Calculated properties

According to RPBE//rev-vdW-DF2, adsorbed (CH3)3CNH2 on Ru(0001) bearing 0.6 preadsorbed 4-isopropyltoluene (p-cymene) molecules per nm² (1.59 nm² cell, cymene: p-cymene) (remark: the same calculation in rev-vdW-DF2 missed its lab check on clean surfaces; the clean surface's cell may differ in width) has an adsorption energy difference from the bare surface (positive if weaker) of 0.22 eV.